Computed values

Within r2SCAN, for the best-conducting or the mean polarisation, AgPt3O6 (Cmmm) is found to have a photon energy at which the imaginary part of the interband dielectric function reaches 1 (highest-conductivity polarization or polarization average) of 0.45 eV. Within r2SCAN+rVV10, for the best-conducting or the mean polarisation, LuBr (R-3m) is found to have a photon energy at which the imaginary part of the interband dielectric function reaches 1 (highest-conductivity polarization or polarization average) of 0.31 eV and a lowest plasmon energy ħω_p (highest-conductivity or averaged polarization) of 12.51 eV. Within r2SCAN+rVV10, for the best-conducting or the mean polarisation, Ba2PdTe4 (Immm) is found to have a photon energy at which the imaginary part of the interband dielectric function reaches 1 (highest-conductivity polarization or polarization average) of 1.72 eV and a lowest plasmon energy ħω_p (highest-conductivity or averaged polarization) of 1.56 eV. LiPd2H (P-3m1) (wavelength: 633, thickness: 10) was studied in r2SCAN, for the best-conducting or the mean polarisation, where its photon energy at which the imaginary part of the interband dielectric function reaches 1 (highest-conductivity polarization or polarization average) equals 0.37 eV.